First-principles data

With r2SCAN+rVV10 with HSE06 band edges, we obtain for Fe₃Si(100) on top of SrO(100) (remark: this method failed a lab check: a barrier's change between two metals on one substrate) an electron barrier of 1.77 eV and a hole barrier of 3.00 eV.
Calculations on Pd2Si on BP(110) with r2SCAN with HSE06 band edges (remark: this method failed a lab check: a barrier's change between two contacts on one III–V crystal; this method failed a lab check: a barrier's change between two nitrides or other such compounds on Si or Ge) yield an electron barrier of 1.27 eV and a hole barrier of 0.675 eV.